Computed values

Calculations on Pm(BH4)3 (Fm-3c) with r²SCAN yield a ΔE(VB1–VB2) of 0.00 eV. With r2SCAN+rVV10, we obtain for C₈H₁₆Ba₂O₁₄ (P1̄) a ΔE(VB1–VB2) of 0.16 eV. With r²SCAN, we obtain for dysprosium formate (R3m) a ΔE(VB1–VB2) of 0.00 eV. With r2SCAN+rVV10, we obtain for C₁₅H₁₄BrNO₄ (P1) a ΔE(VB1–VB2) of 0.10 eV. Calculations on TlLu2F7 (Cmmm) with r²SCAN yield a ΔE(VB1–VB2) of 0.16 eV. With r²SCAN, we obtain for Ac₂CN₂Se₂ (C2/m) a ΔE(VB1–VB2) of 0.26 eV. Calculations on NaO₁₂Ra₄Sb₃ (Im3̄m) with r²SCAN yield a ΔE(VB1–VB2) of 0.00 eV. Calculations on niobium tetrabromide (C2/m) with r2SCAN+rVV10 yield a ΔE(VB1–VB2) of 0.33 eV. Calculations on C12H9Cl4N2O2 (P-1) with r2SCAN+rVV10 yield a ΔE(VB1–VB2) of 0.76 eV. With r²SCAN, we obtain for Ag₅BiSe₄ (Immm) a ΔE(VB1–VB2) of 0.40 eV. With r²SCAN, we obtain for BiLaO₂Se (P2₁/m) a ΔE(VB1–VB2) of 0.02 eV. With r²SCAN, we obtain for Ca₄N₅Np (I4/m) a ΔE(VB1–VB2) of 0.00 eV. With r2SCAN+rVV10, we obtain for Al₃AsTe₃ (Cm) a ΔE(VB1–VB2) of 0.82 eV. Calculations on O₇Se₂Th (P2₁/c) with r²SCAN yield a ΔE(VB1–VB2) of 0.00 eV. Calculations on AcS₄Tl₅ (C2/m) with r2SCAN+rVV10 yield a ΔE(VB1–VB2) of 0.54 eV. With r²SCAN, we obtain for Ba2PtH6 (Cmce) a ΔE(VB1–VB2) of 0.00 eV. With r2SCAN+rVV10, we obtain for RbMgIn2Cl5 (Immm) a ΔE(VB1–VB2) of 0.65 eV. Calculations on Sr2Ca2Sb2O (I4/mmm) with r2SCAN+rVV10 yield a ΔE(VB1–VB2) of 0.00 eV. Calculations on alpha-AgVO3 (C2/c) with r²SCAN yield a ΔE(VB1–VB2) of 0.20 eV. Calculations on C10H18O2 (P21) with r2SCAN+rVV10 yield a ΔE(VB1–VB2) of 0.00 eV. With r²SCAN, we obtain for Ba₄Ir₃NbO₁₂ (R3̄m) a ΔE(VB1–VB2) of 0.15 eV. Calculations on O₈RbTlW₂ (P3̄m1) with r²SCAN yield a ΔE(VB1–VB2) of 0.00 eV. Calculations on SrYCuTeS2 (Cmcm) with r2SCAN+rVV10 yield a ΔE(VB1–VB2) of 0.23 eV. With r2SCAN+rVV10, we obtain for C₂₂H₈F₈I₄ (P1̄) a ΔE(VB1–VB2) of 0.28 eV.